First-principles data

* reaction Mo(CH2CHCH2)Cp(CO)2* → Mo(CH2CHCH2)(CO)2* + (Cp)* on Mo(321): r2SCAN+rVV10//rev-vdW-DF2 (remark: the same calculation in rev-vdW-DF2 missed its lab check; the barrier may be far too high, as the path may not begin at the reactant's lowest pose) activation barrier from the adsorbed reactant 1.09 eV, energy of the transition state relative to the gas-phase reactant -5.27 eV
* the reaction Si2H6* → SiH3SiH2* + H* on Si-terminated tetragonal WSi2(112): rev-vdW-DF2 (remark: this method missed its lab check) activation barrier from the adsorbed reactant 0.28 eV, energy of the transition state relative to the gas-phase reactant -0.11 eV
* reaction Rh(C2H4)2(Cp)* → Rh(cyclo[CCHCHCHCH])(C2H4)2* + H* on Rh(111): optB88-vdW//rev-vdW-DF2 (remark: the same calculation in rev-vdW-DF2 missed its lab check) activation barrier from the adsorbed reactant 0.60 eV, energy of the transition state relative to the gas-phase reactant -0.78 eV
* the reaction CH3C(N)NC(CH2)O* → CH3C(N)NC(CH)O* + H* on Cu(111): optB88-vdW//rev-vdW-DF2 (remark: the same calculation in rev-vdW-DF2 missed its lab check) activation barrier from the adsorbed reactant 1.46 eV
* CH3CH(CH3)OH(ads) → CH3CH(CH2)OH(ads) + H(ads) on the Co(0001) surface: rev-vdW-DF2 (remark: this method missed its lab check) activation barrier from the adsorbed reactant 0.86 eV, energy of the transition state relative to the gas-phase reactant 0.15 eV
* the reaction CHC* → C2* + H* on Pt(111): rev-vdW-DF2 (remark: this method missed its lab check) activation barrier from the adsorbed reactant 1.53 eV
* reaction SiCl3N(CH3)2* → N(CH3)2* + SiCl3* on Si-terminated IrSi(011) (axes b < a < c): rev-vdW-DF2 (remark: this method missed its lab check; only an estimate, as no saddle converged; further bonds break past the saddle) activation barrier from the adsorbed reactant 0.38 eV, energy of the transition state relative to the gas-phase reactant -0.69 eV
* reaction Cu(acac)2* → Cu(CH3C(O)CHC(CH2)O)(acac)* + H* on Al-terminated θ-CuAl2(001) precovered with 5.5 C2H5 per nm², 1.83 nm² cell, acac: acetylacetonate: rev-vdW-DF2 (remark: this method missed its lab check on clean surfaces' barriers; the surface itself rearranges; it may split as it lands; the layer rearranges into a higher form than its reference, and a lower one may exist) activation barrier from the adsorbed reactant 1.14 eV
* splitting of Ir(CH2CHCH2)(CO)* into Ir(CH2CHCH2)* + CO* on the mixed aluminum/iridium-terminated IrAl(110) surface: rev-vdW-DF2 (remark: this method missed its lab check) activation barrier from the adsorbed reactant 0.61 eV
* splitting of chemisorbed CH3CH into adsorbed CH2CH and a hydrogen adatom on Si-terminated NbSi2(10-12): optB88-vdW//rev-vdW-DF2 (remark: the same calculation in rev-vdW-DF2 missed its lab check) activation barrier from the adsorbed reactant 0.66 eV
* the reaction SiH2N(CH3)2* → N(CH3)2* + SiH2* on Si-terminated C54-TiSi2(111): rev-vdW-DF2 (remark: this method missed its lab check) activation barrier from the adsorbed reactant 0.71 eV
* reaction Al(N(CH3)2)3* → Al(N(CH3)2)2* + N(CH3)2* on Al-terminated γ-TiAl(110): r2SCAN+rVV10//rev-vdW-DF2 (remark: the same calculation in rev-vdW-DF2 missed its lab check; the slab's lower magnetic state isn't used) activation barrier from the adsorbed reactant 0.66 eV, energy of the transition state relative to the gas-phase reactant -2.25 eV
* the reaction CH3C(CH2)CH3* → CH3C(CH2)CH2* + H* on Mo/N-terminated β-Mo2N(001): RPBE//rev-vdW-DF2 activation barrier from the adsorbed reactant 0.54 eV, energy of the transition state relative to the gas-phase reactant 0.42 eV
* splitting of SiH3OC(CH3)(CHC(CH3)(O))* on Ni(111) into co-product adsorbates acetylacetonate (acac*) and SiH3*, acac: acetylacetonate: rev-vdW-DF2 (remark: this method missed its lab check; a lower, chelated state may have been missed; the path may rise further; it probably has a faster way to split; only an estimate, as no saddle converged) activation barrier from the adsorbed reactant 0.20 eV
* decomposition of C2H5* to C2H4* and H* on the Sc/Si-terminated (010) surface of ScSi indexed with c < a < b: rev-vdW-DF2 (remark: this method missed its lab check) activation barrier from the adsorbed reactant 0.87 eV
* reaction NH* → H* + N* on Al/Ni-terminated NiAl(110) precovered with 10.7 O per nm², periodic surface cell of 0.94 square nanometres: optB88-vdW//rev-vdW-DF2 (remark: the same calculation in rev-vdW-DF2 missed its lab check on clean surfaces' barriers; the surface itself rearranges; the layer rearranges into a higher form than its reference, and a lower one may exist) activation barrier from the adsorbed reactant 1.26 eV
* the reaction Ru(C6H6)* → Ru* + C6H6* on Ru/Si-terminated CsCl-type RuSi(110): RPBE//rev-vdW-DF2 (remark: only an estimate, as no saddle converged; the top lies below the separated reactants or products) activation barrier from the adsorbed reactant 1.87 eV
* surface reaction N2O(ads) → N2(ads) + O(ads) on Ru(0001) precovered with 1.9 ethylcyclopentadienyl groups per nm², periodic surface cell of 1.59 square nanometres: optB88-vdW//rev-vdW-DF2 (remark: the same calculation in rev-vdW-DF2 missed its lab check on clean surfaces' barriers; the barrier may be too high, as the path starts above the reactants' lowest state; the saddle has no imaginary mode on a rigid slab; the saddle is mainly another motion than the bond's breaking) activation barrier from the adsorbed reactant 0.50 eV, reverse activation barrier from the separately adsorbed products 3.14 eV, energy of the transition state relative to the gas-phase reactant -1.07 eV
* the reaction cyclo[CH2CH2CH2CHCH]* → cyclo[CH2CH2CHCHCH]* + H* on Al/Sc-terminated Al3Sc(111): r2SCAN+rVV10//rev-vdW-DF2 (remark: the same calculation in rev-vdW-DF2 missed its lab check) activation barrier from the adsorbed reactant 0.73 eV, energy of the transition state relative to the gas-phase reactant -0.24 eV
* elementary step SiCl2I2* → SiCl2I* + I* at the Co/Si-terminated (100) surface of CoSi: rev-vdW-DF2 (remark: this method missed its lab check; an adsorbed state has a lower form, perhaps behind a barrier) activation barrier from the adsorbed reactant 0.11 eV
* reaction Ti(NH3)CpCl2* → Ti(NH2)CpCl2* + H* on N/Ti-terminated TiN(100): RPBE//rev-vdW-DF2 activation barrier from the adsorbed reactant 1.04 eV
* WI3(ads) → WI2(ads) + I(ads) on the W(110) surface: optB88-vdW//rev-vdW-DF2 (remark: the same calculation in rev-vdW-DF2 missed its lab check; a bond is so stretched that an adsorbate may be little more than its pieces) activation barrier from the adsorbed reactant 0.23 eV
* SiI3N(CH3)2(ads) → SiI2N(CH3)2(ads) + I(ads) on Si-terminated tetragonal MoSi2(112): optB88-vdW//rev-vdW-DF2 (remark: the same calculation in rev-vdW-DF2 missed its lab check) activation barrier from the adsorbed reactant 0.19 eV, energy of the transition state relative to the gas-phase reactant -1.09 eV
* splitting of chemisorbed CH2NH into adsorbed CH2N and a hydrogen adatom on Si-terminated TaSi2(10-12): rev-vdW-DF2 (remark: this method missed its lab check; the surface itself rearranges) activation barrier from the adsorbed reactant 0.89 eV, energy of the transition state relative to the gas-phase reactant -1.15 eV
* splitting of chemisorbed MoOBr2 into adsorbed MoOBr and a bromine adatom on Si-terminated Mo3Si(110): RPBE//rev-vdW-DF2 (remark: the top lies below the separated reactants or products) activation barrier from the adsorbed reactant -0.04 eV
* the reaction OH* → H* + O* on Ir(111) precovered with 5.8 O per nm², 1.03 nm² cell: rev-vdW-DF2 (remark: this method missed its lab check on clean surfaces' barriers; the barrier may be too high, as the path starts above the reactants' lowest state) activation barrier from the adsorbed reactant 1.40 eV, reverse activation barrier from the separately adsorbed products 1.22 eV, energy of the transition state less that on the clean surface, both relative to the gas 0.45 eV
* reaction Rh(cyclo[CCHCHCHCH])* → Rh* + cyclo[CCHCHCHCH]* on Si-terminated MnP-type RhSi(011) (axes b < a < c): RPBE//rev-vdW-DF2 (remark: the saddle has no imaginary mode on a rigid slab) activation barrier from the adsorbed reactant 1.59 eV
* fragmentation Ta(CH3O)(NH3)(a) → Ta(NH3)(a) + CH3O(a) on (10-11)-oriented ε-TaN with nitrogen termination: rev-vdW-DF2 (remark: this method missed its lab check) activation barrier from the adsorbed reactant 1.09 eV
* the reaction AlH2(N(CH3)3)* → AlH2* + N(CH3)3* on Al/Co-terminated CoAl(110): rev-vdW-DF2 (remark: this method missed its lab check) activation barrier from the adsorbed reactant 0.76 eV
* reaction N(CH3)2* → CH3NCH2* + H* on Si-terminated ZrSi2(021) (axes c < a < b): rev-vdW-DF2 (remark: this method missed its lab check) activation barrier from the adsorbed reactant 1.29 eV
* splitting of chemisorbed CH2NH2 into adsorbed CH2NH and a hydrogen adatom on Al-terminated Al3Ta(110): RPBE//rev-vdW-DF2 activation barrier from the adsorbed reactant 1.22 eV
* CHCC* → CH* + C2* on Si/CoSi2(111) (Si-terminated substrate, 16.1 added Si/nm²), periodic surface cell of 1.12 square nanometres: RPBE//rev-vdW-DF2 (remark: the barrier may be too high, as the path starts above the reactants' lowest state; the surface itself rearranges) activation barrier from the adsorbed reactant 2.73 eV, energy of the transition state less that on the clean surface, both relative to the gas 2.00 eV